1. MgZn2IrO6 [R3]: r2SCAN gap slope with pressure -8.1 meV/GPa, calculated gap slope with log volume 1.36 eV, calculated least direct gap slope with log volume 1.25 eV, log moment slope with log volume 0.31, hydrostatic bulk modulus 167 GPa
2. PtAlTaO6 [P4_2nm]: r2SCAN gap slope with pressure 12.7 meV/GPa, calculated gap slope with log volume -3.13 eV, calculated least direct gap slope with log volume -2.84 eV, hydrostatic bulk modulus 247 GPa